Formula & Space group & Case & Theory & Remark & Result & measured \\
\hline
Zn2GaAl2InO8 & C2/m & - & DFT-PBE & - & density 5.417 g/cm³; mean distance to the nearest neighbour 1.974 Å; lattice constant a 10.31 Å; lattice constant b 5.899 Å; lattice constant c 6.072 Å; β of the conventional cell 124.3 ° & - \\
Al₃AsGa₂P₄ & Cm, no. 8 & - & PET-MAD-S 1.6 (machine-learned potential) & - & elastic Debye temperature 448.6 K & - \\
B20 NiSi & P213 & - & r²SCAN+rVV10 & - & density of states within about 0.2 eV of the Fermi level 0.311 states/eV per atom & - \\
GaInSb₂ & P1, no. 1 & Te on the Sb site (TeSb) (next to 2 Ga and 2 In), on 1 of 18 sublattice sites & DFT-PBEsol & doubtful & substitution energy -0.17 eV & - \\
AuNi & R3̄m, no. 166 & - & DFT-PBE & - & volume 14.7 Å³/atom & - \\
sulvanite-type Cu₃Se₄Ta & - & neutral Cu-on-Ta antisite defect (CuTa), 32-atom cell, chemical potentials of the pure elements & DFT-r2SCAN & - & formation energy 4.30 eV & - \\
Se₄SnTi & P2/m, no. 10 & - & PET-OMat-S (machine-learned potential) & doubtful: it includes the strain energy of another functional's geometry & formation energy -0.66 eV/atom & - \\
N₂TiZr & Amm2, no. 38 & neutral Ti vacancy (VTi) (site 1 of 3), 24-site supercell & DFT-r2SCAN & - & mean outward shift of the defect site's first shell of neighbours 0.112 Å; largest shift of a host atom 0.138 Å & - \\
PdPtSi₂ & Pmc2₁, no. 26 & As on the Si site (AsSi) (next to 4 Pd, 2 Pt and 2 Si), on 1 of 16 sublattice sites & r²SCAN+D3(BJ)-ATM & doubtful: it includes the strain energy of another functional's geometry & substitution energy 0.89 eV & - \\
C₂SiZr & P3m1, no. 156 & - & DFT-PBEsol & doubtful: it includes the strain energy of another functional's geometry & formation energy -0.05 eV/atom & - \\
(0001)-oriented trigonal Te surface & P3₁21, no. 152 & 11.9 Å thick film & DFT-PBEsol & - & electron affinity 5.43 eV & Te (P3121): electron affinity 4.6 eV \\
GePb₃Se₄ & - & ultrathin sheet & HSE06@PBE & doubtful & ionization energy 4.62 eV & - \\